Simulation summary

| formula | space group | theory | result |
|---|---|---|---|
| ZrAgSn2 | P4/nmm | r²SCAN | states at the Fermi level 0.47 per eV per atom |
| ZnNiAlO4 | C2/c | r²SCAN+U | bulk modulus 199 GPa |
| monoclinic CuN4H12I4 | C2/m, monoclinic | r²SCAN+rVV10 | effective density of valence states at 300 K 9e+19 per cm³; distance to the next valence band of its spin 0.15 eV; distance to the valence top of the other spin 0.05 eV |
| monoclinic Ga4Ni2Ti3 | C2/m, monoclinic | r²SCAN | elastic constant (C11) 243 GPa; elastic constant (C12) 87.1 GPa; elastic constant (C13) 80.3 GPa; elastic constant (C22) 277 GPa; elastic constant (C23) 93.3 GPa; elastic constant (C33) 234 GPa |
| rhombohedral Al2Ag4MgLa | R-3m, rhombohedral | r²SCAN | interband ε2 (3 eV) 12; interband ε2 (5 eV) 5.2 |
| monoclinic Rh6RuV3 | P2_1/m, monoclinic | r²SCAN | electrons per atom (filled shells, V 3d) 3.8; band centre from the Fermi level (filled shells, V 3d) -2.12 eV; electrons per atom (filled shells, Ru 4d) 7.2; band centre from the Fermi level (filled shells, Ru 4d) -3.13 eV; electrons per atom (filled shells, Rh 4d) 8.2; band centre from the Fermi level (filled shells, Rh 4d) -3.24 eV |
| tetragonal Sc2Sr2Sb2S | I4/mmm, tetragonal | r²SCAN+rVV10 | magnetisation 0.084 T; spin polarisation at Fermi level 58 % |
| rhombohedral SnHfNi2O6 | R3, rhombohedral | r²SCAN+U shifted to the HSE06 gap | refractive index at 589 nm (across c) 2.08; refractive index at 589 nm (along c) 2.05 |
| rhombohedral CuFe2P3O12 | R-3c, rhombohedral | HSE06 | computed band gap 1.09 eV |
| monoclinic C6H8ClCuN2 | C2/c, monoclinic | r²SCAN+rVV10 | formation energy -0.14 eV per atom |
| K2CuCdF6 | P4/mmm | r²SCAN shifted to the HSE06 gap | refractive index at 589 nm (across c) 1.49; refractive index at 589 nm (along c) 1.45 |
| tetragonal TiLuSi | P4/nmm, tetragonal | r²SCAN | elastic constant (C11) 153 GPa; elastic constant (C12) 92.4 GPa; elastic constant (C13) 55.3 GPa; elastic constant (C33) 204 GPa; elastic constant (C44) 68.8 GPa; elastic constant (C66) 105 GPa |